DFT results

monoclinic (P21/c) HfO2 with Sc on 3.12% of the cation sites and Nb on 3.12% of the cation sites, stress-free, one quasi-random Hf30ScNbO64 cell | r²SCAN (remark: not checked against measurements) | energy relative to the polar Pca21 phase: -62.0 meV per formula unit
electron-impact production of H⁺ from gaseous SrH with neutral Sr and 2 free electrons in the final state | PBE0-D3(BJ)//ωB97X-D3(BJ) (remark: not checked against measurements) | thermochemical threshold energy at 0 K: 15.39 eV
gaseous ReOF2, name: difluorooxorhenium | ωB97M-V//ωB97X-D3(BJ) (remark: a ground state's spin is unsure) | change in the cation's energy on relaxing from the neutral's geometry: -0.09 eV
vacant O site in amorphous In–Ga oxide (In:Ga = 1:2), O site with 1 In + 2 Ga neighbours, averaged over 9 sites, E_F = CBM, ½O₂ reference | HSE06 (remark: a learned potential made the glass; not checked against measurements; some of its traps are shallow in r2SCAN, and may ionise in a larger cell) | formation energy (charge 0): 3.67 eV
methylated amorphous SiO2 (a model of SiOCH), with 2.8 Si-CH3 and 1.4 OH per nm², reaction O-H* + Ta(NMe2)5 → O-Ta(NMe2)4* + HNMe2 (Ta(NMe2)5 = pentakis(dimethylamido)tantalum), 1.45 nm² cell, gas at 10 Pa | transition-state theory on ωB97M-V//r²SCAN+rVV10 (remark: r2SCAN+rVV10 missed its lab check on sticking probabilities; one patch of a glass that a learned potential made; the slab may have a lower form) | log10 of the net rate per site in s⁻¹, ignoring competing reactions (150 °C): 4.1 | log10 of the net rate per site in s⁻¹, ignoring competing reactions (250 °C): 4.1 | log10 of the net rate per site in s⁻¹, ignoring competing reactions (350 °C): 4.0 | log10 of the net rate per site in s⁻¹, ignoring competing reactions (450 °C): 3.7
cubic GaAs, missing arsenic atom, charge -1, atom: Ga with 4 As at 2.44 to 2.47 Å, 4.8 Å from the defect | PBEsol ΔSCF on r²SCAN geometries (remark: such values missed their lab check, which had only other elements; one k-point can split like atoms by about 0.3 eV) | core-level Ga 2p binding-energy shift (relative to the perfect crystal): -0.30 eV
CHCHCHCHCHCHCHC* dissociation into CHCHCHCH* and CHCHCHC* on the Al-terminated θ-CuAl₂(001) surface | harmonic transition-state theory on optB88-vdW//rev-vdW-DF2 (remark: the same calculation in rev-vdW-DF2 missed its lab check on barriers) | log10 of the forward rate constant in s⁻¹ (200 °C): -1.1 | log10 of the forward rate constant in s⁻¹ (300 °C): 1.5 | log10 of the forward rate constant in s⁻¹ (400 °C): 3.3 | log10 of the backward rate constant in s⁻¹ (300 °C, per site at unit coverages): 5.6
a-InGaZnO (In:Ga:Zn = 1:4:1), O atom (bonded to 3 Ga; 3.24 Å from the defect) at interstitial H (charge -1; as H on metal; nearest metals Ga at 1.6 Å, Zn at 2.5 Å, Ga at 2.7 Å, In at 2.9 Å and In at 3.3 Å) | HSE06 on r²SCAN geometries (remark: such values missed their lab check; a learned potential made the glass; usually not the lowest form at this charge) | quadrupole coupling C_Q of ¹⁷O: 6.84 MHz
non-crystalline HfAl₂O₅, reaction Al-O + H2O → Al-OH + H-O of one molecule with one Al-O bond, for cleavage of one typical Al–O bond of length 1.75 Å, Al center bound to 4 O, departing O bound to 1 Al and 2 Hf, angles at O of 96° and 126° to the bond | transition-state theory on r²SCAN+rVV10 (remark: not checked against measurements; a learned potential made the glass; other bonds change too; the search is unsure in glasses with a metal; the attacked bond doesn't fully break; includes a lasting rearrangement of the glass; no tunnelling or back reaction) | log10 of the rate per bond in s⁻¹ (in equilibrium with the gas at 1 bar, 400 °C): -5.1 | log10 of the rate per bond in s⁻¹ (in equilibrium with the gas at 1 bar, 900 °C): -0.7
dissociation of MoO₂Cl₂* into MoOCl₂* and O* on the Si-terminated (112) surface of tetragonal MoSi₂ precovered with 16.9 Si/nm², slab area 1.24 × 10⁻¹⁴ cm² per cell | r²SCAN+rVV10//rev-vdW-DF2 (remark: the same calculation in rev-vdW-DF2 missed its lab check on clean surfaces' barriers; the layer has a lower arrangement that the search missed; the saddle has no imaginary mode on a rigid slab; the surface itself rearranges; counts from the reactant's rearranged layer; the top may be too high, as its layer is in a higher form than the reactant's; the saddle is mainly another motion than the bond's breaking; further bonds break past the saddle) | energy of the transition state relative to the gas-phase reactant: -2.65 eV
gaseous YCp, name: (cyclopentadienyl)yttrium | PBE0-D3(BJ)//ωB97X-D3(BJ) (remark: not checked against measurements; a ground state's spin is unsure) | vertical ionization energy: 5.38 eV | adiabatic ionization energy: 5.31 eV | vertical electron affinity: 0.54 eV | adiabatic electron affinity: 0.62 eV
Si(111), with one H on each top Si atom, etch step (*Si)GeF3 + HCl(g) → *SiH + GeClF3(g) (HCl breaking the last Ge-Si back bond), 1.15 nm² cell | HSE06-D3(BJ)//r²SCAN+rVV10 with a ωB97M-V cluster correction (remark: not checked against measurements) | adsorption energy before reaction (negative if bound): -0.26 eV | reaction energy (from the separated reactants to the separated products): 0.26 eV | reaction energy (from the separated reactants to the adsorbed products, before desorption): -0.01 eV | desorption energy of the gaseous product: 0.27 eV